MACE-MPA-0 (machine-learned potential) predicts that rhombohedral cadmium lead oxide (CdPbO3) (space group R-3, No. 148) has a lowest optical phonon at the zone centre (negative if imaginary) of 80.24 cm⁻¹. SevenNet-l3i5 (machine-learned potential) gives monoclinic Mg2Zn3Al2 intermetallic (space group C2/m, No. 12) (remark: doubtful: it relaxed to a cell whose proportions differ from the given one's by over 8%) a lowest optical phonon at the zone centre (negative if imaginary) of 46.02 cm⁻¹. PET-OMat-S (machine-learned potential) gives tetragonal barium yttrium bismuth sulfide (Ba2Y2Bi2S) (space group I4/mmm, No. 139) a lowest optical phonon at the zone centre (negative if imaginary) of 41.95 cm⁻¹. DFT-PBEsol predicts that Nb5Ru3 (space group P4/mmm) has a lowest optical phonon at the zone centre (negative if imaginary) of 65.16 cm⁻¹. MACE-MPA-0 (machine-learned potential) gives hexagonal tungsten iron silicide (W2Fe3Si) (space group P63/mmc, No. 194) a lowest optical phonon at the zone centre (negative if imaginary) of 81.68 cm⁻¹. DFT-r2SCAN gives Ti4MnSe8 (space group F-43m) a lowest optical phonon at the zone centre (negative if imaginary) of -85.72 cm⁻¹. DFT-PBEsol gives tetragonal YNi2SiP (space group I4mm, No. 107) a lowest optical phonon at the zone centre (negative if imaginary) of 154.2 cm⁻¹. SevenNet-0 (machine-learned potential) predicts that trigonal MgTlO6I (space group P312, No. 149) has a lowest optical phonon at the zone centre (negative if imaginary) of 97.80 cm⁻¹. PET-OMat-S (machine-learned potential) gives tetragonal Ti4TaCo5 intermetallic (space group P4/mmm, No. 123) a lowest optical phonon at the zone centre (negative if imaginary) of 57.87 cm⁻¹. SevenNet-0 (machine-learned potential) predicts that hexagonal V2FePt6 intermetallic (space group P-62m, No. 189) (remark: not the ground state) has a lowest optical phonon at the zone centre (negative if imaginary) of 24.96 cm⁻¹. MACE-MPA-0 (machine-learned potential) gives tetragonal VWGeSi3 (space group P4mm, No. 99) a lowest optical phonon at the zone centre (negative if imaginary) of 144.7 cm⁻¹. DFT-PBEsol predicts that tetragonal ordered Cd0.2Zn0.8O (space group I-4, No. 82) has a lowest optical phonon at the zone centre (negative if imaginary) of 102.0 cm⁻¹. PET-MAD-S 1.6 (machine-learned potential) gives tetragonal CaRh2Al2 intermetallic (space group P4/mbm, No. 127) a lowest optical phonon at the zone centre (negative if imaginary) of -86.03 cm⁻¹. DFT-PBEsol predicts that orthorhombic Sc2Ni2Zn intermetallic (space group Immm, No. 71) has a lowest optical phonon at the zone centre (negative if imaginary) of 120.5 cm⁻¹. PET-OMat-S (machine-learned potential) gives Hf2CrN3 (space group I4/mmm) a lowest optical phonon at the zone centre (negative if imaginary) of 106.8 cm⁻¹. SevenNet-0 (machine-learned potential) gives tetragonal YScSn intermetallic (space group P4/nmm, No. 129) a lowest optical phonon at the zone centre (negative if imaginary) of 57.94 cm⁻¹. MACE-MPA-0 (machine-learned potential) gives hexagonal lanthanum cobalt gallium germanide (La3CoGa3Ge2) (space group P-62m, No. 189) a lowest optical phonon at the zone centre (negative if imaginary) of 54.82 cm⁻¹. DFT-PBEsol gives trigonal vanadium chromium aluminum carbide (V3CrAl2C2) (space group P3m1, No. 156) a lowest optical phonon at the zone centre (negative if imaginary) of 109.6 cm⁻¹. PET-OMat-S (machine-learned potential) predicts that Zr6IrCu5 (space group Cmmm) has a lowest optical phonon at the zone centre (negative if imaginary) of 27.77 cm⁻¹. PET-OMat-S (machine-learned potential) gives tetragonal RuCo2GeSi2 (space group P4mm, No. 99) a lowest optical phonon at the zone centre (negative if imaginary) of 78.01 cm⁻¹. PET-OMat-S (machine-learned potential) gives orthorhombic Co3Pt3Ni2 intermetallic (space group Immm, No. 71) a lowest optical phonon at the zone centre (negative if imaginary) of 89.38 cm⁻¹. MACE-MPA-0 (machine-learned potential) gives trigonal ScRu3Sn2 intermetallic (space group P-3m1, No. 164) a lowest optical phonon at the zone centre (negative if imaginary) of 82.04 cm⁻¹. SevenNet-l3i5 (machine-learned potential) predicts that tetragonal VMn2Zn intermetallic (space group P4/mmm, No. 123) (remark: doubtful: it relaxed to a cell whose proportions differ from the given one's by over 8%) has a lowest optical phonon at the zone centre (negative if imaginary) of 146.6 cm⁻¹. PET-MAD-S 1.6 (machine-learned potential) predicts that eta-Ti3N2 (space group R-3m, No. 166) has a lowest optical phonon at the zone centre (negative if imaginary) of 163.3 cm⁻¹. PET-MAD-S 1.6 (machine-learned potential) predicts that monoclinic Ba4SbBr5 (space group C2/m, No. 12) has a lowest optical phonon at the zone centre (negative if imaginary) of 27.59 cm⁻¹. EAM (force field) gives Ta4FeCo (space group I422) a lowest optical phonon at the zone centre (negative if imaginary) of 71.09 cm⁻¹. PET-OMat-S (machine-learned potential) gives hexagonal hafnium niobium tungsten nitride (HfNb2WN4) (space group P-6m2, No. 187) a lowest optical phonon at the zone centre (negative if imaginary) of 87.84 cm⁻¹. DFT-PBEsol gives hexagonal chromium gold gallium carbide (Cr4AuGaC2) (space group P-6m2, No. 187) a lowest optical phonon at the zone centre (negative if imaginary) of 61.66 cm⁻¹. DFT-r2SCAN predicts that monoclinic potassium gold chloride (KAuCl2) (space group C2/m, No. 12) has a lowest optical phonon at the zone centre (negative if imaginary) of 79.45 cm⁻¹. DFT-PBEsol predicts that tetragonal Ca2YZn3 intermetallic (space group P4/mmm, No. 123) has a lowest optical phonon at the zone centre (negative if imaginary) of 75.84 cm⁻¹. DFT-PBEsol gives tetragonal Rh8In intermetallic (space group I4/mmm, No. 139) a lowest optical phonon at the zone centre (negative if imaginary) of 124.6 cm⁻¹. EAM (force field) gives cubic Ti2MoCu intermetallic (space group Fm-3m, No. 225) a lowest optical phonon at the zone centre (negative if imaginary) of 193.3 cm⁻¹.